DFT results

Task: estimate the r²SCAN+rVV10 result for K3RaI4 in P63/mmc.
Answer: number of 3p electrons per potassium atom in filled states 6.0, occupied K 3p band centre relative to EF -16.56 eV, number of 5p electrons per iodine atom in filled states 5.7 and occupied I 5p band centre relative to EF -5.01 eV

Task: estimate the r²SCAN+rVV10 result for CsCmS4 in P4/nbm.
Answer: calculated SOC-corrected band gap 1.42 eV